Simulation summary

compound	space group	case	method	remark	result	experiment
tetragonal Fe2Ga3Mn4	I4/mmm	double counting: fixed, bands: r2scan, kelvin: 600	r²SCAN+DMFT at 600 K with a fixed double counting, paramagnetic	-	calculated paramagnetic-phase band gap from dynamical mean-field theory 0.0 eV; max. long-lived local moment m_z (DMFT, PM phase) 3.03 Bohr magnetons; highest DMFT-calculated instantaneous local moment along the quantization axis 3.32 Bohr magnetons	-
tetragonal BFe5Si2	I4/mcm	-	r²SCAN+DMFT at 600 K with a fixed double counting, paramagnetic	-	calculated paramagnetic-phase band gap from dynamical mean-field theory 0.0 eV	-
cubic Fe13Zn3	Pm-3m	double counting: fixed, bands: r2scan, kelvin: 600	r²SCAN+DMFT at 600 K with a fixed double counting, paramagnetic	-	calculated paramagnetic-phase band gap from dynamical mean-field theory 0.0 eV; max. long-lived local moment m_z (DMFT, PM phase) 2.23 Bohr magnetons; highest DMFT-calculated instantaneous local moment along the quantization axis 2.55 Bohr magnetons	-
arsenopyrite (AsFeS)	-	-	PBEsol+DMFT at 600 K with a fixed double counting, paramagnetic	-	calculated paramagnetic-phase band gap from dynamical mean-field theory 0.4 eV; instantaneous local moment (DFT+DMFT) 1.618 Bohr magnetons; DMFT local moment m_loc on long timescales 0.06 Bohr magnetons	band gap = 0.78 eV
Ta5Ga2C3	R-3m	-	r²SCAN+DMFT at 600 K with a fixed double counting, paramagnetic	-	calculated paramagnetic-phase band gap from dynamical mean-field theory 0.0 eV; m*/m_band (DMFT) 1.06; γ_DMFT per f.u. 5.3 mJ/(mol K²); highest DMFT-calculated instantaneous local moment along the quantization axis 1.65 Bohr magnetons; max. long-lived local moment m_z (DMFT, PM phase) 0.07 Bohr magnetons	-
hexagonal Bi2MnZr6	P-62m	double counting: fixed, kelvin: 600	r²SCAN+DMFT at 600 K with a fixed double counting, paramagnetic	-	calculated paramagnetic-phase band gap from dynamical mean-field theory 0.0 eV; m*/m_band (DMFT) 1.20; γ_DMFT per f.u. 32.6 mJ/(mol K²); max. long-lived local moment m_z (DMFT, PM phase) 0.90 Bohr magnetons; highest DMFT-calculated instantaneous local moment along the quantization axis 2.17 Bohr magnetons	-
Nb3Cr3C	Fd-3m	-	PBEsol+DMFT at 600 K with a fixed double counting, paramagnetic	-	calculated paramagnetic-phase band gap from dynamical mean-field theory 0.0 eV; m*/m_band (DMFT) 1.19; γ_DMFT per f.u. 4.6 mJ/(mol K²); instantaneous local moment (DFT+DMFT) 2.06 Bohr magnetons; DMFT local moment m_loc on long timescales 0.23 Bohr magnetons	-
tetragonal Cr2Rh3	I4/mmm	-	PBEsol+DMFT at 600 K with a fixed double counting, paramagnetic	-	calculated paramagnetic-phase band gap from dynamical mean-field theory 0.0 eV; m*/m_band (DMFT) 2.00; γ_DMFT per f.u. 23.7 mJ/(mol K²); highest DMFT-calculated instantaneous local moment along the quantization axis 2.52 Bohr magnetons; max. long-lived local moment m_z (DMFT, PM phase) 1.30 Bohr magnetons	-
monoclinic Co2Y13	C2/m	double counting: fixed, bands: r2scan, kelvin: 600	r²SCAN+DMFT at 600 K with a fixed double counting, paramagnetic	-	calculated paramagnetic-phase band gap from dynamical mean-field theory 0.0 eV; m*/m_band (DMFT) 1.04; γ_DMFT per f.u. 53.2 mJ/(mol K²); max. long-lived local moment m_z (DMFT, PM phase) 0.20 Bohr magnetons; highest DMFT-calculated instantaneous local moment along the quantization axis 1.41 Bohr magnetons	-
PrFe2B2	I4/mmm	-	r²SCAN+DMFT at 600 K with a fixed double counting, paramagnetic	4f levels left out; 4f moments left out	calculated paramagnetic-phase band gap from dynamical mean-field theory 0.0 eV; instantaneous local moment (DFT+DMFT) 1.808 Bohr magnetons; DMFT local moment m_loc on long timescales 0.55 Bohr magnetons	-
orthorhombic CoSiTi	Pnma	-	r²SCAN+DMFT at 600 K with a fixed double counting, paramagnetic	-	calculated paramagnetic-phase band gap from dynamical mean-field theory 0.0 eV; m*/m_band (DMFT) 1.24; γ_DMFT per f.u. 7.6 mJ/(mol K²); highest DMFT-calculated instantaneous local moment along the quantization axis 1.59 Bohr magnetons; max. long-lived local moment m_z (DMFT, PM phase) 0.15 Bohr magnetons	-
tetragonal Al4FeMn	P4/mmm	-	r²SCAN+DMFT at 600 K with a fixed double counting, paramagnetic	-	calculated paramagnetic-phase band gap from dynamical mean-field theory 0.0 eV; highest DMFT-calculated instantaneous local moment along the quantization axis 2.16 Bohr magnetons	-